Calculated properties

crystal & space group & system & method & remark & result \\
\hline
Fe2Co5 & C2/m & (112) surface, slab: large & RPBE & - & RPBE adsorption energy of O -0.142 eV \\
Pd$_{3}$Te$_{2}$ (110) & Cmcm & - & RPBE & - & RPBE adsorption energy of O 2.372 eV; RPBE-calculated adsorption energy E$_{ads}$ for OOH 4.56 eV; E$_{ads}$(O) − E$_{ads}$(OOH) (RPBE) -2.19 eV \\
Ba$_{3}$Cd$_{2}$As$_{4}$ (20-1) & C2/m & - & RPBE & - & RPBE adsorption energy of O -0.147 eV; RPBE-calculated adsorption energy E$_{ads}$ for OOH 2.25 eV; E$_{ads}$(O) − E$_{ads}$(OOH) (RPBE) -2.40 eV \\
Pd$_{5}$HgSe (001) & P4/mmm & - & RPBE & - & RPBE adsorption energy of O 1.664 eV; RPBE-calculated adsorption energy E$_{ads}$ for OOH 4.16 eV; E$_{ads}$(O) − E$_{ads}$(OOH) (RPBE) -2.50 eV \\
TiTaN & P3m1 & (01-11) surface, slab: large & RPBE & - & RPBE adsorption energy of O -2.996 eV \\
Zr$_{3}$Fe$_{4}$Si$_{4}$ (121) & Immm & - & RPBE & - & RPBE adsorption energy of O -1.522 eV \\
Sn$_{3}$S (010) & Pmm2 & - & RPBE & relaxed again to a volume 9% larger than its try's & RPBE adsorption energy of O 0.70 eV; RPBE-calculated adsorption energy E$_{ads}$ for CO -0.02 eV; E$_{ads}$(O) − E$_{ads}$(CO) (RPBE) 0.72 eV \\
Co2Ge & Pnma & (210) surface & RPBE & - & RPBE adsorption energy of O 0.031 eV \\
NaPt2Te3 & P-3m1 & (0001) surface, slab: large & RPBE & relaxed again to a c axis 11% longer than its try's & RPBE adsorption energy of O 1.92 eV; RPBE-calculated adsorption energy E$_{ads}$ for CO -0.16 eV; E$_{ads}$(O) − E$_{ads}$(CO) (RPBE) 2.086 eV \\
MnCo$_{5}$Ge$_{3}$ (10-10) & P6$_{3}$/mcm & - & RPBE & - & RPBE adsorption energy of O 0.41 eV; RPBE-calculated adsorption energy E$_{ads}$ for CO -1.42 eV; E$_{ads}$(O) − E$_{ads}$(CO) (RPBE) 1.83 eV \\
Ti$_{2}$NbSi (101) & P4$_{2}$/n & slab: large & RPBE & - & RPBE adsorption energy of O -3.278 eV \\
Rh$_{3}$Pb$_{2}$Sb (010) & Cmcm & - & RPBE & - & RPBE adsorption energy of O 1.10 eV; RPBE adsorption energy of N 1.02 eV; difference in energy of adsorption (N minus O) at the GGA-RPBE level -0.081 eV \\
Ti$_{2}$Ta$_{2}$C$_{3}$ (001) & C2/m & - & RPBE & - & RPBE adsorption energy of O -2.787 eV \\
Fe$_{5}$Co$_{4}$ (110) & I4/mmm & slab: large & RPBE & - & RPBE adsorption energy of O -0.416 eV \\
VFe$_{14}$Ga (001) & Cmmm & - & RPBE & - & RPBE adsorption energy of O -0.912 eV \\
Y$_{2}$HgTl (110) & Fm-3m & - & RPBE & - & RPBE adsorption energy of O -2.668 eV \\
ScCoC$_{2}$ (111) & P4/nmm & - & RPBE & - & RPBE adsorption energy of O -0.853 eV \\
beta-MgPd3 & Pm-3m & (111) surface & RPBE & - & RPBE adsorption energy of O 1.01 eV; RPBE adsorption energy of C 2.10 eV; difference in energy of adsorption (C minus O) at the GGA-RPBE level 1.095 eV \\
CuGeAsSe (0001) & R3m & - & RPBE & - & RPBE adsorption energy of O 1.12 eV \\
La$_{2}$Al$_{3}$Si & Pmm2 & - & RPBE & - & RPBE adsorption energy of O -2.166 eV \\
Fe$_{3}$Ni$_{13}$ (0001) & P-6m2 & - & RPBE & - & RPBE adsorption energy of O 0.088 eV \\